- [SiO₂(C₉H₆NO)(OH)]²⁻ in aqueous solution, tetrahedral, singlet, ligand bound by 1 phenolic O; ligand, in any protonation state: 8-hydroxyquinolinate: ωB97M-V/SMD//B3LYP-D4 with no outer waters intrinsic atomic orbital partial charge on silicon 1.77 e, intrinsic atomic orbital charge on the 8-hydroxyquinolinate ligand -0.64 e, avg. O(oxo) IAO charge -1.28 e, OH ligand charge (IAO) -0.57 e, intrinsic atomic orbital (IAO) charge of the most positive hydrogen 0.395 e
- GaN (wurtzite), Sr content 12.5% and Hf content 12.5% of cation sites, unstressed, one Ga₃₆Sr₆Hf₆N₄₈ SQS, uniform polarity inversion across the flat-layer hexagonal state: r²SCAN+rVV10 volume per cation at the transition state 24.92 Å³, lattice parameter ratio c/a of the transition-state structure 1.372, computed bandgap energy (at the transition state) 1.22 eV
- zinc blende AlN co-doped with 8.33% Sr and 8.33% Zr on the cation sites, zero pressure, one Al₄₀Sr₄Zr₄N₄₈ SQS: r²SCAN+rVV10 effective coordination number of aluminum 4.0, mean bond length of aluminum atoms 1.907 Å, effective coordination number of zirconium 4.0, mean bond length of zirconium atoms 2.071 Å, effective coordination number of strontium 4.0, mean bond length of strontium atoms 2.389 Å
- cyclo[CH(O)CHCHCHCH]* → C5H5* + O* on the Ir(100) surface: harmonic transition-state theory on rev-vdW-DF2 (remark: this method missed its lab check on barriers) log10 kf(200 °C) in s⁻¹ 7.4, log10 kf(300 °C) in s⁻¹ 8.5, log10 kf(400 °C) in s⁻¹ 9.2, log₁₀(k_−1/s⁻¹), reverse step, per site with θ = 1 for each reacting adsorbate, T = 300 °C 0.3
- HfO2 (Pca21), In on Hf's site, charge +1, spin 1, about C1 symmetry, nucleus: Hf with 7 O at 2.04 to 2.21 Å, 2.18 Å from the atom with the most spin: PBEsol on HSE06 geometries (remark: a lower, rearranged state exists; the electron may be partly the host's own) atomic spin population (Voronoi partitioning) -0.011 electrons
- 1L CuLaP₂Se₆ (CuInP₂S₆ prototype), uniform polarization reversal at fixed lattice: DFT (LDA) (remark: not checked against measurements) Eb for polarization reversal 132.37 meV per 10-atom cell
- the reaction Ru(Cp)* → Ru* + (Cp)* on Al/Ru-terminated RuAl(110): harmonic transition-state theory on rev-vdW-DF2 (remark: this method missed its lab check on barriers; a much lower path may exist; DFT didn't follow the whole path) log10 kf(200 °C) in s⁻¹ -2.9, log10 kf(300 °C) in s⁻¹ -0.3, log10 kf(400 °C) in s⁻¹ 1.6, log₁₀(k_−1/s⁻¹), reverse step, per site with θ = 1 for each reacting adsorbate, T = 300 °C 7.7
- gas-phase dissociation AsH(NEt2)2⁻ → AsH(NEt2) + NEt2⁻: ωB97M-V//ωB97X-D3(BJ) (remark: not checked against measurements; the ion is at best metastable) ΔE of dissociation at 0 K 0.98 eV
- gaseous CoCp(CO)2, name: dicarbonyl(cyclopentadienyl)cobalt: binary-encounter-Bethe (BEB) theory on G0W0 levels//ωB97X-D3(BJ) (remark: not checked against measurements) total electron-impact ionization cross section Q_ion(50 eV) 19.3 Å², total electron-impact ionization cross section Q_ion(70 eV) 21.2 Å², total electron-impact ionization cross section Q_ion(100 eV) 21.4 Å², total electron-impact ionization cross section Q_ion(200 eV) 18.2 Å², total electron-impact ionization cross section Q_ion(500 eV) 11.4 Å², total electron-impact ionization cross section Q_ion(1000 eV) 7.14 Å²
- clean Pt(111), ordered monolayer of the amine C18H39N (R-NH2 → RNH2*, R = octadecyl), packing density 4.28 molecules/nm², 2 per supercell: r²SCAN+rVV10 on rev-vdW-DF2 geometries (remark: not checked against measurements) reaction energy per molecule relative to the uncoated surface and gas-phase molecules (negative = favorable) -2.62 eV, substrate workfunction (WF) before SAM deposition 5.84 eV
- amorphous indium zinc oxide with an atomic In:Zn ratio of 5:1, O atom (bonded to 4 In; 2.50 Å from the defect) at an O vacancy holding one H (charge -1; as H on metal; the missing O was bonded to 4 In; nearest metals In at 2.0 Å, In at 2.2 Å, In at 2.3 Å, In at 2.4 Å and Zn at 3.3 Å): DFT (r2SCAN) (remark: such values missed their lab check; a learned potential made the glass; it may ionize in a larger cell; metals trap two of the electrons, and in HSE06 such forms are almost never as stable as charge +1) ¹⁷O quadrupolar coupling constant C_Q 1.84 MHz, asymmetry parameter η of the electric field gradient tensor 0.41
- interstitial H near the interface of orthorhombic HfO2(100) on amorphous SiO2, 1.9 Å into the amorphous SiO2 from interface 1, bonded to 1 O at charge +1, bonded to 1 Si at charge -1, Fermi level at the VBM of orthorhombic HfO2, against H2 molecules: hybrid DFT (HSE06) (remark: one site in one model; the H stays a proton, with its electrons on the stack's own atoms; not checked against measurements) formation energy for a defect charge of 0 1.75 eV
- reaction 1/2 [ScBr3]2(g) + 4 SiH4(g) → ScSi(s) + 3 SiH3Br(g) + 7/2 H2(g): RPBE//rev-vdW-DF2 (remark: this method missed its lab check, putting depositions too far uphill) reaction energy without zero-point or thermal corrections 1.54 eV, free energy change of the reaction at 200 °C, 1 bar of each gas 0.41 eV, free energy change of the reaction at 300 °C, 1 bar of each gas 0.19 eV, free energy change of the reaction at 400 °C, 1 bar of each gas -0.03 eV
- NiAl (Pm-3m), Os migration by the vacancy mechanism, starting from Os on Al's site and a vacancy of Al, whose lowest pair has Os moved to Ni's site: RPBE on r²SCAN geometries (remark: the same calculation in r2SCAN missed its lab check; a lower, disordered structure isn't counted; an upper bound) extrinsic diffusion activation energy (fixed vacancy concentration) 1.55 eV
- RhSi (P213), B20 structure, in shear on (001) along [100], other stresses relaxed: RPBE true shear stress at a shear strain of 1.4% 1.27 GPa, true shear stress at a shear strain of 3.5% 3.16 GPa, true shear stress at a shear strain of 7% 6.15 GPa, true shear stress at a shear strain of 10.5% 8.72 GPa, true shear stress at a shear strain of 14% 10.5 GPa, true shear stress at a shear strain of 15.8% 10.8 GPa
- Ni_i in amorphous LaAlO₃, mean over the most stable site of each cell: DD-PBE0 on r²SCAN geometries (remark: not checked against measurements; a learned potential made the glass; charge or spin leaves the guest in some cells) (0/−) thermodynamic transition level above the valence band edge 5.15 eV